Computed values

Q: What does r2SCAN meta-GGA give for an O atom (bonded to 1 Ga and 3 Zn; 3.52 Å from the defect) at an O vacancy with one H 3.7 Å away (charge -1; as H on metal; the missing O was bonded to 1 In and 2 Zn; the metals nearest to the vacant site are In at 1.7 Å, Zn at 1.8 Å, Zn at 1.9 Å, Zn at 2.5 Å and Zn at 3.2 Å) in InGaZnO4 (amorphous, low density, 5.24 g/cm³) (remark: not checked against measurements; a learned potential made the glass; metals trap two of the electrons, and in HSE06 such forms are almost never as stable as charge +1; without the cell's charged background, about 0.2 eV higher per unit of positive charge; with the core hole its sign may differ)?
A: The initial-state O 1s binding energy relative to the average for oxygen in the defect-free film is -0.18 eV and the defect-induced initial-state shift in the O 1s binding energy of the same atom is -0.10 eV.

Q: What does r2SCAN+rVV10 give for the band of the rock of CH3 bonded to C (mixed with the rock of CH3 bonded to N; the higher in wavenumber of 2 such; one mode per cell) at the reacting site after the step N-H* + Hf(NEtMe)4 → N-Hf(NEtMe)3* + HNEtMe on β-Si3N4(0001) with NH2 and NH coverages of 6.0 and 6.0 nm⁻² (cell area 1.5 nm²) (remark: such values missed their lab check in r2SCAN+rVV10; the product may have lower forms)?
A: The harmonic frequency is 1084 cm^-1.

Task: estimate the r2SCAN on HSE06 geometries result for the Mn_Ga–P_N complex in wurtzite gallium nitride (P63mc) (charge +1, spin 3/2, about Cs symmetry, nucleus: Ga with 3 N at 1.92 to 1.93 Å and 1 P at 2.25 Å, 3.72 Å from the atom with the most spin, mean of 2 alike).
Answer: CQ(⁶⁹Ga) 10.7 MHz and integrated spin magnetization in the atom's Voronoi volume 0.012 electrons

Q: What does r2SCAN meta-GGA give for a Ge dangling bond backed by two Si and one Ge near the interface of SiO2 on relaxed Si0.25Ge0.75(001) (0.9 Å into the Si0.25Ge0.75 from interface 1, total charge 0, reaction: Ge• + HF → Ge-F + H) (remark: one path at one site in one model; the released atom ends up bonded, not free; an end point may not be fully relaxed; the products have a lower arrangement; not checked against measurements)?
A: The reverse activation energy is 0.95 eV and the ΔE = E_final − E_initial is 0.24 eV.

Q: What does r2SCAN ΔSCF on r2SCAN+rVV10 geometries give for an N atom (bonded to 2 C and Si, and to Mo of the surface) of intact adsorbed SiH3(NEt2) on pristine Mo(110) (0.89 nm⁻² coverage) (remark: not checked against measurements; at best metastable, as a reacted form is lower)?
A: The core-level N 1s binding-energy shift (relative to N bonded to 2 C and Si in gaseous SiH3(NEt2), after adding the adsorbate-free surface's work function) is -0.65 eV, the initial-state part of the N 1s shift (relative to N bonded to 2 C and Si in gaseous SiH3(NEt2), after adding the adsorbate-free surface's work function) is 2.00 eV and the final-state (screening) part of the N 1s shift (relative to N bonded to 2 C and Si in gaseous SiH3(NEt2), after adding the adsorbate-free surface's work function) is -2.65 eV.

Task: estimate the r2SCAN-D4/SMD//B3LYP-D4 result for the aqueous cleavage of the Si-Si bond of Si(OH)3-Si(OH)3 (a cluster model of silicon) by water (3 further explicit waters, in pure water, associative path) (remark: this method missed its lab check).
Answer: G(reactant complex) − G(separated reactants) at 25 °C 3.2 kJ/mol, ΔG(INT1, adduct) at 25 °C relative to separated reactants 73.4 kJ/mol, relative Gibbs energy of TS2 (Si-Si cleavage, 25 °C, separated reactants = 0) 105.2 kJ/mol, Gibbs free energy of the second intermediate (bond cleaved, new group on the central atom) relative to the separated reactants at 25 °C 64.9 kJ/mol, Gibbs free energy of TS3 (3 H transfers) relative to the separated reactants at 25 °C 72.9 kJ/mol and product-complex free energy at 25 °C, referenced to the free reactants -130.0 kJ/mol

Q: What does ωB97M-V/SMD//B3LYP-D4 give for the aqueous Ge–Si oxidation reaction between H2O2 and the Ge(SiH3)(OH)2–SiH3 molecular cluster model of SiGe (stepwise oxidation, etchant concentration 1 mol/L, no extra explicit H2O) (remark: this method missed its lab check; ωB97M-V's barriers for Ge and SiGe are far above those from measured etch rates)?
A: The Gibbs energy of activation at 25 °C taken as the largest increase from the reactants or any preceding minimum is 110.2 kJ/mol, the log10 of the Eyring rate constant per bond (s⁻¹) at 25 °C and 1 M etchant is -6.5 and the log10 k_Eyring (second order, per bond, k in L mol⁻¹ s⁻¹, dilute limit, 25 °C) is -6.5.

Task: estimate the DFT (PBEsol) result for HfO2:Y (Pca2₁, 6.25% cation-site substitution, 1.56% of O sites vacant for charge balance) ((111) film with εxx = εyy = -3% in the film plane, one Hf30Y2O63 SQS supercell, homogeneous reversal, former spacer layers carrying the polarization afterwards and former polar layers acting as spacers) (remark: the same calculation in r2SCAN+rVV10 missed its lab check; real films switch at far lower fields).
Answer: intrinsic switching field from the maximum slope of the energy path, forward 8.9 MV/cm and ideal coercive field from the steepest point of the switching energy profile, backward 7.8 MV/cm

Task: estimate the r2SCAN meta-GGA result for substitutional Sb on the Ti site in amorphous Ti38B25N37 (mean value over the sites sampled) (remark: a learned potential made the glass).
Answer: Bader charge on the Sb atom 0.49 e, Sb Bader volume 20.6 Å3, local moment on the Sb atom 0 μ_B and nearest-neighbor distance of Sb 2.15 Å

Q: What does r2SCAN+rVV10 give for phosphorus (Cmce) (A17 type, a < c < b, [010] tensile loading with all other stress components relaxed) (remark: past the first instability in r2SCAN+rVV10)?
A: The volume change at 7.5% tensile strain is 8.1 %, the volume change at 10% tensile strain is 10.8 %, the volume change at 12.5% tensile strain is 13.5 % and the volume change at 15% tensile strain is 16.2 %.

Q: What does r2SCAN+rVV10 give for tetragonal (P42/nmc) ZrO2 with Al on 6.25% of the cation sites and Cl on 3.12% of the anion sites (stress-free, one quasi-random Zr30Al2O62Cl2 cell) (remark: not checked against measurements)?
A: The shortest lattice parameter of the pseudocubic cell is 5.099 Å, the pseudocubic lattice parameter bpc, with apc ≤ bpc ≤ cpc is 5.103 Å and the longest pseudocubic lattice constant is 5.248 Å.

Q: What does PBEsol on r2SCAN geometries give for interstitial Re in Pd2Si (P-62m) (remark: not checked against measurements; it pushes an atom of Pd off its site)?
A: The Re defect formation energy (reference: elemental bulk Re) is 2.75 eV.

Task: estimate the DD-RSH-CAM result for a Cu_C center in silicon carbodiimide nitride (Aea2) (remark: less sure for a partly filled d or f shell; the carriers may be the host's own; a charge may not be stable; this method missed its lab check).
Answer: (2−/3−) charge transition level above the VBM 5.19 eV and (2−/3−) charge transition level below the CBM 2.27 eV

Task: estimate the transition-state theory on r2SCAN+rVV10 result for the etch step (*Si)2(*SiH)Si• + CH2F2(g) → (*Si)2(*SiH)SiF + CH2F(g) (the dangling bond taking F from CH2F2) on Si(100)-(2×1), with one H on each dimer atom (1.18 nm² cell) (remark: this method missed its lab check on barriers; semilocal DFT tends to lower or remove radicals' barriers).
Answer: log10 of the forward rate per vacant site (s⁻¹) from the gas at a reactant partial pressure of 1 Torr and 25 °C -10.3, log10 of the forward rate per vacant site (s⁻¹) from the gas at a reactant partial pressure of 1 Torr and 250 °C -4.7, log10 of the forward rate per vacant site (s⁻¹) from the gas at a reactant partial pressure of 1 Torr and 600 °C -1.4, log10 of the rate constant in s⁻¹ for passage from the adsorbed state through the TS at 25 °C -2.9 and log10 of the rate constant in s⁻¹ for passage from the adsorbed state through the TS at 250 °C 3.7

Q: What does rev-vdW-DF2 give for the transition state for N diffusion into Ru(10-10) (weakest-bound N_ads of 7 per cell (10.1 atoms nm⁻²), between its minimum-energy sites on the surface and in the first 2.15 Å below, coadsorbates staying on the surface) (remark: the saddle leads to a state with another adatom moved)?
A: The lower of the two N vibrational frequencies perpendicular to the path (host atoms fixed) is 338 cm^-1 and the frozen-host vibration frequency of the nitrogen atom for the harder of its two modes transverse to the path is 750 cm^-1.

Task: estimate the transition-state theory on r2SCAN+rVV10 result for a single Cr adatom on bare MgO(100) (remark: this method missed its lab check on barriers).
Answer: adatom hop rate per path along the easy diffusion direction at 25 °C 2.6e+08 s⁻¹, adatom hop rate per path along the easy diffusion direction at 100 °C 1.5e+09 s⁻¹, adatom hop rate per path along the easy diffusion direction at 250 °C 1.1e+10 s⁻¹ and adatom hop rate per path along the easy diffusion direction at 400 °C 3.1e+10 s⁻¹